Simulation summary

According to r2SCAN + spin-orbit coupling, negative charge carriers (e⁻) in SrCaGeS<sub>4</sub> (P2<sub>1</sub>/m, No. 11) has a Seebeck coefficient at 300 K and a carrier concentration of 1e+18 cm⁻³ of -504 μV K⁻¹, a Seebeck coefficient at 300 K and a carrier concentration of 1e+19 cm⁻³ of -309 μV K⁻¹, a Seebeck coefficient at 300 K and a carrier concentration of 1e+20 cm⁻³ of -144 μV K⁻¹ and a Seebeck coefficient at 300 K and a carrier concentration of 1e+21 cm⁻³ of -73 μV K⁻¹.
According to HSE06 + spin-orbit coupling, holes in Ga4SnO7 (Pmn21) has a Seebeck coefficient at 300 K and a carrier concentration of 1e+18 cm⁻³ of 659 μV K⁻¹, a Seebeck coefficient at 300 K and a carrier concentration of 1e+19 cm⁻³ of 462 μV K⁻¹, a Seebeck coefficient at 300 K and a carrier concentration of 1e+20 cm⁻³ of 274 μV K⁻¹ and a Seebeck coefficient at 300 K and a carrier concentration of 1e+21 cm⁻³ of 134 μV K⁻¹.
According to r2SCAN + spin-orbit coupling, negative charge carriers (e⁻) in ZnAl<sub>2</sub>TeSe<sub>3</sub> (P1, No. 1) has a Seebeck coefficient at 300 K and a carrier concentration of 1e+18 cm⁻³ of -326 μV K⁻¹, a Seebeck coefficient at 300 K and a carrier concentration of 1e+19 cm⁻³ of -151 μV K⁻¹ and a Seebeck coefficient at 300 K and a carrier concentration of 1e+20 cm⁻³ of -62 μV K⁻¹.
At the HSE06 + spin-orbit coupling level, negative charge carriers (e⁻) in In<sub>2</sub>SiS<sub>3</sub> (P-1, No. 2) shows a Seebeck coefficient at 300 K and a carrier concentration of 1e+18 cm⁻³ of -495 μV K⁻¹, a Seebeck coefficient at 300 K and a carrier concentration of 1e+19 cm⁻³ of -301 μV K⁻¹, a Seebeck coefficient at 300 K and a carrier concentration of 1e+20 cm⁻³ of -141 μV K⁻¹ and a Seebeck coefficient at 300 K and a carrier concentration of 1e+21 cm⁻³ of -50 μV K⁻¹.